Calculations on Y4C2BiSb (P-6m2) with DFT (r2SCAN) yield an yttrium 4d density of states at the Fermi energy per eV per yttrium atom of 0.37, a carbon 2p density of states at the Fermi energy per eV per carbon atom of 0.018, a bismuth 6s density of states at the Fermi energy per eV per bismuth atom of 0.010, a bismuth 6p density of states at the Fermi energy per eV per bismuth atom of 0.36, an antimony 5s density of states at the Fermi energy per eV per antimony atom of 0.008 and an antimony 5p density of states at the Fermi energy per eV per antimony atom of 0.37. Calculations on NbRu2P12 (C2/c) with DFT (r2SCAN) yield a niobium 4d density of states at the Fermi energy per eV per niobium atom of 0.40, a ruthenium 4d density of states at the Fermi energy per eV per ruthenium atom of 0.49 and a phosphorus 3p density of states at the Fermi energy per eV per phosphorus atom of 0.12. With DFT (r2SCAN), we obtain for HfReSi2 (Pbam) a hafnium 5d density of states at the Fermi energy per eV per hafnium atom of 0.56, a rhenium 5d density of states at the Fermi energy per eV per rhenium atom of 0.90 and a silicon 3p density of states at the Fermi energy per eV per silicon atom of 0.14. Calculations on Pd4PtAu3 (I4/mmm) with DFT (r2SCAN) yield a palladium 4d density of states at the Fermi energy per eV per palladium atom of 0.80, a platinum 5d density of states at the Fermi energy per eV per platinum atom of 1.11 and a gold 5d density of states at the Fermi energy per eV per gold atom of 0.18. Calculations on Co3RhAl4 (P4/mmm) with DFT (r2SCAN) yield a cobalt 3d density of states at the Fermi energy per eV per cobalt atom of 0.35, a rhodium 4d density of states at the Fermi energy per eV per rhodium atom of 0.15 and an aluminum 3p density of states at the Fermi energy per eV per aluminum atom of 0.10. Calculations on Y2Ni4GeP3 (P-4m2) with DFT (r2SCAN) yield an yttrium 4d density of states at the Fermi energy per eV per yttrium atom of 0.39, a nickel 3d density of states at the Fermi energy per eV per nickel atom of 0.53, a germanium 4s density of states at the Fermi energy per eV per germanium atom of 0.12, a germanium 4p density of states at the Fermi energy per eV per germanium atom of 0.20 and a phosphorus 3p density of states at the Fermi energy per eV per phosphorus atom of 0.29. Calculations on AuZn3Ga (P21) with DFT (r2SCAN) yield a gold 5d density of states at the Fermi energy per eV per gold atom of 0.060, a zinc 3d density of states at the Fermi energy per eV per zinc atom of 0.008, a gallium 4s density of states at the Fermi energy per eV per gallium atom of 0.084 and a gallium 4p density of states at the Fermi energy per eV per gallium atom of 0.35. With DFT (r2SCAN), we obtain for BaMg3In2 (P63/mmc) a barium 5d density of states at the Fermi energy per eV per barium atom of 0.69, an indium 5s density of states at the Fermi energy per eV per indium atom of 0.034 and an indium 5p density of states at the Fermi energy per eV per indium atom of 0.83. Calculations on HfNi2Ir (P4/mmm) with DFT (r2SCAN) yield a hafnium 5d density of states at the Fermi energy per eV per hafnium atom of 0.14, a nickel 3d density of states at the Fermi energy per eV per nickel atom of 0.86 and an iridium 5d density of states at the Fermi energy per eV per iridium atom of 0.55. With DFT (r2SCAN), we obtain for CaAg8 (I4/mmm) a calcium 3d density of states at the Fermi energy per eV per calcium atom of 0.43 and a silver 4d density of states at the Fermi energy per eV per silver atom of 0.044. Calculations on Ba4Ir6O19 (I23) with DFT (r2SCAN) yield a barium 5d density of states at the Fermi energy per eV per barium atom of 0.032, an iridium 5d density of states at the Fermi energy per eV per iridium atom of 0.69 and an oxygen 2p density of states at the Fermi energy per eV per oxygen atom of 0.19. With DFT (r2SCAN), we obtain for Pd3Te2Se6 (R-3) a palladium 4d density of states at the Fermi energy per eV per palladium atom of 0.61, a tellurium 5s density of states at the Fermi energy per eV per tellurium atom of 0.043, a tellurium 5p density of states at the Fermi energy per eV per tellurium atom of 0.45 and a selenium 4p density of states at the Fermi energy per eV per selenium atom of 0.53. With r2SCAN+rVV10, we obtain for CaAg2BiSb (P4/nmm) a calcium 3d density of states at the Fermi energy per eV per calcium atom of 0.099, a silver 4d density of states at the Fermi energy per eV per silver atom of 0.045, a bismuth 6s density of states at the Fermi energy per eV per bismuth atom of 0.053, a bismuth 6p density of states at the Fermi energy per eV per bismuth atom of 0.46, an antimony 5s density of states at the Fermi energy per eV per antimony atom of 0.008 and an antimony 5p density of states at the Fermi energy per eV per antimony atom of 0.26. With DFT (r2SCAN), we obtain for Rh3Zn2Si (Cmmm) a rhodium 4d density of states at the Fermi energy per eV per rhodium atom of 0.33, a zinc 3d density of states at the Fermi energy per eV per zinc atom of 0.009 and a silicon 3p density of states at the Fermi energy per eV per silicon atom of 0.11. With DFT (r2SCAN), we obtain for Sc3RuZn2 (Cmmm) a scandium 3d density of states at the Fermi energy per eV per scandium atom of 0.52, a ruthenium 4d density of states at the Fermi energy per eV per ruthenium atom of 0.23 and a zinc 3d density of states at the Fermi energy per eV per zinc atom of 0.011. Calculations on La2MnRh3As4 (P-4m2) with DFT (r2SCAN) yield a lanthanum 5d density of states at the Fermi energy per eV per lanthanum atom of 0.32, a lanthanum 4f density of states at the Fermi energy per eV per lanthanum atom of 0.083, a manganese 3d density of states at the Fermi energy per eV per manganese atom of 0.41, a rhodium 4d density of states at the Fermi energy per eV per rhodium atom of 0.53, an arsenic 4s density of states at the Fermi energy per eV per arsenic atom of 0.044 and an arsenic 4p density of states at the Fermi energy per eV per arsenic atom of 0.26. Calculations on Ag5Se2F2 (C2/m) with DFT (r2SCAN) yield a silver 4d density of states at the Fermi energy per eV per silver atom of 0.21, a selenium 4p density of states at the Fermi energy per eV per selenium atom of 0.87 and a fluorine 2p density of states at the Fermi energy per eV per fluorine atom of 0.060. Calculations on Hf5Ge4 (P63/mcm) with DFT (r2SCAN) yield a hafnium 5d density of states at the Fermi energy per eV per hafnium atom of 0.51, a germanium 4s density of states at the Fermi energy per eV per germanium atom of 0.009 and a germanium 4p density of states at the Fermi energy per eV per germanium atom of 0.12. Calculations on FeNi6Pt2 (C2/m) with DFT (r2SCAN) yield an iron 3d density of states at the Fermi energy per eV per iron atom of 0.30, a nickel 3d density of states at the Fermi energy per eV per nickel atom of 0.93 and a platinum 5d density of states at the Fermi energy per eV per platinum atom of 0.56. Calculations on Sr2CoZnN (P4/mmm) with DFT (r2SCAN) yield a strontium 4d density of states at the Fermi energy per eV per strontium atom of 0.48, a cobalt 3d density of states at the Fermi energy per eV per cobalt atom of 0.38, a zinc 3d density of states at the Fermi energy per eV per zinc atom of 0.004 and a nitrogen 2p density of states at the Fermi energy per eV per nitrogen atom of 0.068. With DFT (r2SCAN), we obtain for BaPtSi4 (C2/m) a barium 5d density of states at the Fermi energy per eV per barium atom of 0.12, a platinum 5d density of states at the Fermi energy per eV per platinum atom of 0.14 and a silicon 3p density of states at the Fermi energy per eV per silicon atom of 0.13. Calculations on Ca5MgPd6 (Immm) with DFT (r2SCAN) yield a calcium 3d density of states at the Fermi energy per eV per calcium atom of 0.30 and a palladium 4d density of states at the Fermi energy per eV per palladium atom of 0.14. With DFT (r2SCAN), we obtain for Yb2Au3In5 (Cmc21) an ytterbium 5d density of states at the Fermi energy per eV per ytterbium atom of 0.45, an ytterbium 4f density of states at the Fermi energy per eV per ytterbium atom of 1.31, a gold 5d density of states at the Fermi energy per eV per gold atom of 0.069, an indium 5s density of states at the Fermi energy per eV per indium atom of 0.059 and an indium 5p density of states at the Fermi energy per eV per indium atom of 0.37. With DFT (r2SCAN), we obtain for NiAl2 (I4/mcm) a nickel 3d density of states at the Fermi energy per eV per nickel atom of 0.32 and an aluminum 3p density of states at the Fermi energy per eV per aluminum atom of 0.26.